DFT-r2SCAN run on Li4AgH3 (P3m1) finished: minimum plasma energy over polarizations = 1.08 eV, flat-surface absorptance averaged over the solar spectrum = 50 %, E_p,mid/E_p,max of the three principal plasma energies = 1
DFT-PBEsol run on Dy3Sc2S6 (C2/m), wavelength: 555, thickness: 200 finished: minimum plasma energy over polarizations = 3.93 eV, E_p,mid/E_p,max of the three principal plasma energies = 0.89, transparency bandwidth above the lowest plasmon energy = 0.00 eV, reflectance (555 nm) = 8 %, quasi-static Q_LSPR (−ε_1/ε_2) at 555 nm = 0.00, color coordinate L* = 39
DFT-r2SCAN run on SrPtN (P4/mmm) finished: minimum plasma energy over polarizations = 1.79 eV, flat-surface absorptance averaged over the solar spectrum = 53 %, quasi-static Q_LSPR (−ε_1/ε_2) at 633 nm = 0.44, reflectance (633 nm) = 46 %, daylight transmittance at a film thickness of 10 nm = 77 %
DFT-r2SCAN run on Mg2GaB2 (P63/mmc) finished: minimum plasma energy over polarizations = 4.16 eV